First-principles data

| Compound | Space group | Case | Theory | Result |
|---|---|---|---|---|
| CsYO2 | P63/mmc | under 6 GPa pressure | PBEsol | calculated minimum direct energy gap 3.057 eV |
| W3ZrS4Se4 | P-6m2 | +2.4% (0001) biaxial strain | PBE+D3(BJ) | lattice parameter along the a axis 3.357 Å; c 24.79 Å; density ρ 7.462 g/cm^3; average nearest-neighbor distance 2.525 Å; shortest W–neighbor distance in the first coordination shell 2.455 Å; d_max from W to its first coordination shell 2.550 Å |
| NbSeTe | P3m1 | (0001) biaxial strain, ε∥ = -3.6%, ε⊥ = 0 | LDA | DOS within ~0.4 eV of EF 0.775 states/eV per atom |
| ZrMoN2 | P-3m1 | - | PBE | formation energy per atom -0.83 eV per atom |